First-principles data

[r2SCAN meta-GGA] IrSbP (#14): computed bandgap energy = 1.08 eV
[r2SCAN meta-GGA] CsSr₄YAs₄ (#14): magnetic moment = 0.00 Bohr magnetons per atom